Computed values

We ran DD-RSH-CAM on a N vacancy (V$_{N}$) in rhombohedral Sc$_{2}$(CN$_{2}$)$_{3}$ (#167) and found that its (+1/0) defect level above the top of the valence band is 4.63 eV, its (+1/0) defect level below the bottom of the conduction band is 1.35 eV, its (0/-2) defect level above the top of the valence band is 4.91 eV and its (0/-2) defect level below the bottom of the conduction band is 1.07 eV.